| crystal | case | functional | remark | segregation energy from the fifth atomic layer to the fourth atomic layer (negative if favourable) [eV] |
|---|---|---|---|---|
| clean AlN(11-20) | neutral Si atom on Al's site, 1.07 nm² cell | rev-vdW-DF2//r2SCAN+rVV10 | r2SCAN+rVV10 missed its lab check; includes a rearrangement of the surface; the reference has a trapped carrier, so it depends on that one's depth | -0.21 |